First-principles data

We ran r2SCAN+rVV10 on SrHg₂Br₆ in C2/m and found that its hole mass (along a) is 0.46 m_e, its hole mass (along b) is 1.1 m_e and its hole mass (normal to the ab plane) is 2.1 m_e.